DFT results

Q: What does HISS give for hexagonal gadolinium trihydride (P-3c1)?
A: The electronic density of states near the Fermi level (within about 0.4 eV) is 0.004 states/eV per atom and the highest spin moment of any atom is 6.896 μ_B.

Q: What does PBEsol give for Pt4ZnAu3 (Fmm2)?
A: The atomic volume is 15.6 A^3/atom.

Task: estimate the WC result for an In-for-Co substitution in B2 cobalt monosilicide (12.5% In-doped) (remark: doubtful).
Answer: cell spin magnetic moment 0.000 μ_B

Q: What does r²SCAN give for Ga3AlSb2As2 (Amm2)?
A: The atomic volume is 25.8 A^3/atom.

Q: What does r²SCAN give for the (0 0 1) face of Ni4Al (Imma) (5.9 Å thick film)?
A: The surface energy is 2.27 J/m2.

Q: What does r²SCAN give for the (0 0 1) face of Ba2Se3 (P-1) (13.0 Å thick film)?
A: The surface energy is 0.25 J/m2.

Task: estimate the PBEsol result for a neutral O vacancy defect (site 1 of 3) in Sr3IrO6 (P2_1/c) (periodic cell with 40 atoms) (remark: not the ground state).
Answer: cell spin magnetic moment 10 μ_B and highest spin moment of any atom 1.222 μ_B

Q: What does LDA give for a Ga-for-Zn substitution in Ti3WZn2 (P4/mmm) (substituted fraction x = 1/8) (remark: doubtful: it includes the strain energy of another functional's geometry)?
A: The substitution energy is -0.79 eV.

Q: What does r2SCAN+rVV10 give for the (1 1 0) face of CaAg2TeSe4 (Imma) (8.5 Å thick film)?
A: The electron affinity is 4.71 eV.

Task: estimate the r²SCAN result for Ti5Co (P63/mmc).
Answer: atomic volume 15.9 A^3/atom

Task: estimate the PBEsol result for the (1 0 1) face of scheelite calcium tungstate (9.5 Å thick film).
Answer: surface energy 0.62 J/m2

Q: What does HSE06 give for a Te-for-P substitution (next to 3 Al and 1 In) in In5AlP2As4 (P3m1) (substituted fraction x = 1/8) (remark: doubtful: it includes the strain energy of another functional's geometry)?
A: The substitution energy is 0.57 eV.

Task: estimate the rVV10 result for a Br-for-O substitution in HHgOF (P2_12_12_1) (substituted fraction x = 1/8).
Answer: substitution energy 1.31 eV

Task: estimate the optB88-vdW result for a Mn-for-Cu substitution in Mg4La2PtCu (Amm2) (substituted fraction x = 1/4).
Answer: electronic density of states near the Fermi level (within about 0.4 eV) 0.634 states/eV per atom

Task: estimate the HSE12s result for Au substituting for Zn in Y4Ag3Zn (P4/mmm) (1 in 4).
Answer: electronic density of states near the Fermi level (within about 0.4 eV) 0.600 states/eV per atom

Task: estimate the BEEF-vdW result for the (11-20) surface of MgCd4S2Te3 (R3m) (6.6 Å film).
Answer: electron affinity 4.13 eV